DFT results

Calculations on WS2 [P63/mmc] (2H polytype, in shear on (10-10) along [-12-10], other stresses relaxed) with r2SCAN+rVV10 (remark: past the first instability in r2SCAN+rVV10) yield a d$_{min}$(W–S) at peak stress (neighbor pairs of the unstrained lattice) of 2.33 Å and a maximum W–S bond length at peak stress (bonds as defined in the unstrained crystal) of 2.49 Å.